Simulation summary

r2SCAN meta-GGA predicts that a V_Te[0] center (3-fold site) in As3Ga5Te3 [Pmm2, orthorhombic] (66 atoms per supercell, pure elements as reference) has a defect formation energy of 2.51 eV.
MS2 gives a neutral P-on-Sb antisite in Al6P2As3Sb [P3m1] (48-atom cell, from the pure elements) (remark: doubtful: it includes the strain energy of another functional's geometry) a defect formation energy of -1.38 eV.
DFT (PBEsol) predicts that a neutral Au-on-Na antisite in NaAu3ZrTe4 [P-43m] (36-atom cell, from the pure elements) has a defect formation energy of 1.84 eV.
r2SCAN meta-GGA predicts that a Cr_Al[0] center in AlCr [Fd-3m, cubic] (32-atom cell, Cr-rich growth conditions) (remark: doubtful) has a defect formation energy of -0.13 eV.
optB88-vdW gives a Ca_Sr[0] center in ordered Sr0.5Ca0.5RuGe [P4mm, tetragonal] (24 atoms per supercell, pure elements as reference) (remark: doubtful: it includes the strain energy of another functional's geometry) a defect formation energy of -0.08 eV.
DFT (PBEsol) predicts that a V_In[0] center (site 3 of 3) in ordered In0.375Ga0.125Al0.5Sb [Pm, monoclinic] (32 atoms per supercell, pure elements as reference) has a defect formation energy of 2.08 eV.
HSE06 hybrid DFT gives a V_Sc[0] center in OSc6 [P-31m, trigonal] (28-atom cell, Sc-rich growth conditions) (remark: doubtful: it includes the strain energy of another functional's geometry) a defect formation energy of 2.05 eV.
HSE06 hybrid DFT predicts that a V_Al[0] center (site 3 of 3) in AgAl4Cu3La2 [P-4m2, tetragonal] (30 atoms per supercell, pure elements as reference) (remark: doubtful: it includes the strain energy of another functional's geometry) has a defect formation energy of 1.42 eV.
BEEF-vdW predicts that a Ca_Ba[0] center (site 1 of 4) in Ba9Ca2Sr [P4/mmm, tetragonal] (24 atoms per supercell, pure elements as reference) (remark: doubtful: it includes the strain energy of another functional's geometry) has a defect formation energy of 0.16 eV.
MACE-MPA-0 (machine-learned potential) gives a V_Ga[0] center (10-fold site) in Ag2Al2Ga4Mg3 [P-3m1, trigonal] (44 atoms per supercell, pure elements as reference) a defect formation energy of 0.38 eV.
r²SCAN+D3(BJ) predicts that a V_Ra[0] center in O4Ra2Zr [I4/mmm, tetragonal] (35 atoms per supercell, pure elements as reference) has a defect formation energy of 8.45 eV.
SevenNet-0 (machine-learned potential) gives an Ir_Ti[0] center in BIr6Ti2 [P4/mmm, tetragonal] (36 atoms per supercell, pure elements as reference) a defect formation energy of 3.02 eV.